Task: estimate the HSE06 result for interstitial Mn in C [Fd-3m].
Answer: (+/0) charge transition level above the VBM 1.87 eV, (+/0) charge transition level below the CBM 3.43 eV, (0/-) charge transition level above the VBM 3.43 eV and (0/-) charge transition level below the CBM 1.87 eV